DFT results

[HSE06-D3(BJ)//r2SCAN+rVV10] amorphous Al2O3 with 7.2 OH per nm², carrying the product of MoF6 → MoF5* + F* (with one of the surface's O pulled off it and onto the Mo in the product's settled form, so that the unit has no bond to the surface), H2 adsorbed, 1.11 nm² cell (remark: not checked against measurements; one patch of a glass that a learned potential made; the precursor's own reaction is doubtful; the slab has a lower form): molecular ΔE_ads (negative for binding) = -0.12 eV